{"formula": "Ag2CuSn", "sg": "Pmm2, no. 25", "xc": "r²SCAN", "maximum first-shell bond length around copper [Å]": 3.007}
{"formula": "CrCuHfSe4", "sg": "P2/m, no. 10", "case": "+2% uniaxial strain along [001]", "xc": "PBEsol", "maximum first-shell bond length around copper [Å]": 2.655, "strain averaged over the two transverse directions [%]": -0.558}